First-principles data

## MoSe2, two-dimensional structure, bilayer, 180° twist, Se on top of Se
PBE+D2 results
electron affinity: 3.89 eV

## MoTe2, two-dimensional structure, 2L, θ = 180°, Te atop Mo
GGA-PBE results
electron affinity: 3.79 eV